Calculated properties

C2 Li1 Na1 in Imm2 / PBEsol / highest zone-centre vibration of the computed cell: 1880 cm⁻¹ / energy of mixing from LiC and NaC in the Immm structure: 64.59 meV/atom